Calculated properties

1. Li(110) deposited on Ir4Si5(10-1), lattice match 4: r²SCAN+rVV10 work of separation (WoS) 2.53 J/m², closest atomic contact across the interface 2.44 Å, work function difference (Li minus Ir4Si5) -1.38 eV
2. Pa-3 PdAs2(110) on Fm-3m NaH(100): r²SCAN+rVV10 (remark: this method failed a lab check: work of separation) work of separation (WoS) 0.524 J/m²
3. R-3m KLuS2(10-11) on Fd-3m Si(100), fit 2: r²SCAN+rVV10 work of separation (WoS) 1.02 J/m², closest atomic contact across the interface 2.20 Å, interfacial dipole energy -1.94 eV
4. Pt3Ge2(101) deposited on PtIn2(111): r²SCAN+rVV10 work of separation (WoS) 1.79 J/m², closest atomic contact across the interface 2.55 Å, work function difference (Pt3Ge2 minus PtIn2) 0.861 eV
5. tetragonal MoO2(101) deposited on WC(11-20): r²SCAN+rVV10 work of separation (WoS) 3.87 J/m², closest atomic contact across the interface 1.94 Å
6. B(01-12) deposited on monoclinic BiVO4(010): r²SCAN+rVV10 work of separation (WoS) 3.08 J/m², closest atomic contact across the interface 1.42 Å, interfacial dipole energy 0.0467 eV
7. Fm-3m Al(100) on P4/mmm CoPt(001): r²SCAN+rVV10 work of separation (WoS) 4.31 J/m², closest atomic contact across the interface 2.40 Å, work function difference (Al minus CoPt) -0.896 eV
8. Ge2Sb2Te5(0001) deposited on hexagonal MoTe2(0001): r²SCAN+rVV10 work of separation (WoS) 0.288 J/m², closest atomic contact across the interface 3.83 Å, interfacial dipole energy -0.0182 eV